DFT results

formula	space group	system	functional	result
monoclinic HfO$_{2}$	-	S$_\text{O}$-S$_\text{O}$, charge -1, spin 1/2, on the O site with 3 Hf at a mean 2.08 Å and the O site with 3 Hf at a mean 2.08 Å, about C1 symmetry, nucleus: Hf with 7 O at 2.07 to 2.29 Å, 3.09 Å from the atom with the most spin	DD-PBE0 on HSE06 geometries	net spin on the atom (in its Voronoi cell) 0.197 electrons
4H-SiC	P63mc	Ge on Si's site next to O on C's site, 4H polytype, charge +1, spin 1/2, on the hexagonal site of C and the quasi-cubic site of Si, about Cs symmetry, nucleus: Si with 4 C at 1.86 to 1.89 Å, 2.96 Å from the atom with the most spin	hybrid DFT (HSE06)	net spin on the atom (in its Voronoi cell) 0.025 electrons; net s spin on the atom (in its PAW sphere) 0.002 electrons; net p spin on the atom (in its PAW sphere) 0.003 electrons; net d spin on the atom (in its PAW sphere) 0.007 electrons